Computed values

1. ordered Cs<sub>2</sub>HgTe<sub>1.5</sub>S<sub>0.5</sub> (Pm, monoclinic): PBE+D3(BJ) CBM effective mass 0.42 m_e
2. O<sub>6</sub>PbSnTiZr (Pmm2, orthorhombic): LDA+U CBM effective mass 0.30 m_e
3. ordered Ge<sub>2</sub>Sn<sub>0.5</sub>Si<sub>0.5</sub>N<sub>4</sub> (R3m, rhombohedral): DFT-PBE CBM effective mass 0.46 m_e
4. rubidium calcium chloride (Pm-3m, cubic): RPBE CBM effective mass 0.61 m_e
5. ordered Ta<sub>0.25</sub>Nb<sub>0.75</sub>N (C2, monoclinic): DFT (r2SCAN) (remark: doubtful) CBM effective mass 0.56 m_e
6. KRb3H4 (Pm-3m): TPSS CBM effective mass 0.53 m_e
7. Al<sub>2</sub>InO<sub>6</sub>Sc (R3, rhombohedral): DFT (LDA) CBM effective mass 0.43 m_e
8. MoSSe (Imm2, orthorhombic), free-standing 2D crystal, 1 monolayer: PBE+D3(BJ) CBM effective mass 0.57 m_e
9. ordered Al<sub>0.5</sub>In<sub>0.5</sub>P<sub>0.5</sub>As<sub>0.25</sub>Sb<sub>0.25</sub> (Pmm2, orthorhombic): r²SCAN+D3(BJ)-ATM (remark: doubtful) CBM effective mass 0.17 m_e
10. alpha-GeSe (Pnma), sheet, 1 layer: DFT (LDA) CBM effective mass 0.20 m_e
11. Zr2SnPtS8 (C2/m): DFT (LDA) (remark: doubtful) CBM effective mass 0.61 m_e
12. ordered Hf<sub>0.5</sub>Zr<sub>0.5</sub>SnS<sub>4</sub> (C2/m, monoclinic): PW91 CBM effective mass 0.20 m_e
13. AlGa3TeSeS2 (P1): DFT (LDA) CBM effective mass 0.34 m_e
14. K4CdAsP (R3m): DFT-PBEsol CBM effective mass 0.25 m_e
15. hexagonal Na3Sb (P63/mmc): WC CBM effective mass 0.07 m_e
16. ordered Sn<sub>0.25</sub>Ge<sub>0.25</sub>Si<sub>0.5</sub>O<sub>2</sub> (P1, triclinic): DFT-PBE CBM effective mass 0.60 m_e
17. InAlMgO4 (R3m): DFT (LDA) CBM effective mass 0.30 m_e
18. 2H-WTe2 (P63/mmc), sheet, 2 layers: vdW-DF2 CBM effective mass 0.34 m_e
19. ordered In<sub>0.5</sub>Ga<sub>0.5</sub>Se<sub>0.5</sub>Te<sub>0.5</sub> (R3m, rhombohedral): DFT (r2SCAN) CBM effective mass 0.12 m_e
20. ordered AlAs<sub>0.25</sub>P<sub>0.75</sub> (P-43m, cubic): DFT-PBEsol CBM effective mass 0.30 m_e
21. ordered Ta<sub>0.75</sub>Nb<sub>0.25</sub>N (C2, monoclinic): DFT-PBE (remark: doubtful) CBM effective mass 0.47 m_e
22. ordered Bi<sub>2</sub>Se<sub>1.5</sub>STe<sub>0.5</sub> (Cm, monoclinic): PBE+D3(BJ) (remark: doubtful: the gap is so narrow that the bands may be inverted) CBM effective mass 0.18 m_e
23. SnGeS4 (I41/a): rev-vdW-DF2 CBM effective mass 0.18 m_e
24. Ti2HfSnS8 (C222): DFT-PBE (remark: doubtful) CBM effective mass 0.38 m_e